## monoclinic Cd₂Cu₂Ba₂S₅ in C2/m, No. 12, hydrogen interstitial
r2SCAN with HSE06 band edges results
trap level E_t − E_v (0/+1): 1.03 eV
donor ionization energy (0/+1): 1.16 eV
acceptor ionization energy (-1/0): 1.07 eV
trap depth E_c − E_t (-1/0): 1.13 eV

## hexagonal BABF in P-62c, No. 190, aluminum vacancy
HSE06 results
trap level E_t − E_v (-2/-1): 2.46 eV
trap depth E_c − E_t (-2/-1): 5.84 eV
trap level E_t − E_v (-3/-2): 3.10 eV
trap depth E_c − E_t (-3/-2): 5.21 eV

## orthorhombic Sn₃TiO₈ in Immm, No. 71, hydrogen interstitial
HSE06 results
remark: further charges may be stable
trap level E_t − E_v (0/+1): 3.18 eV
donor ionization energy (0/+1): 0.60 eV

## rhombohedral TaBa₃NaO₆ in R-3c, No. 167, antisite sodium on the barium sublattice
r2SCAN with HSE06 band edges results
acceptor ionization energy (-1/0): 1.05 eV
trap depth E_c − E_t (-1/0): 3.87 eV

## α-silicon nitride, silicon-site yttrium, 6c (0.08, 0.51, 0)
DD-RSH-CAM results
trap level E_t − E_v (+2/+3): 0.46 eV
trap depth E_c − E_t (+2/+3): 6.84 eV
trap level E_t − E_v (+1/+2): 0.87 eV
trap depth E_c − E_t (+1/+2): 6.42 eV
trap level E_t − E_v (0/+1): 1.17 eV
donor ionization energy (0/+1): 6.13 eV

## Ag2Zr(SeO3)2F2 in Cmce, Zr vacancy
r2SCAN with HSE06 band edges results
remark: further charges may be stable
trap level E_t − E_v (-4/-3): 2.59 eV
trap depth E_c − E_t (-4/-3): 1.16 eV

## rhombohedral PdZnF₆ in R-3, No. 148, palladium vacancy
HSE06 results
remark: further charges may be stable
acceptor ionization energy (-1/0): 1.97 eV
trap depth E_c − E_t (-1/0): 1.89 eV

## tetragonal Al₂SbAs in I-42d, No. 122, arsenic-site carbon
HSE06 results
acceptor ionization energy (-1/0): 0.04 eV
trap depth E_c − E_t (-1/0): 1.79 eV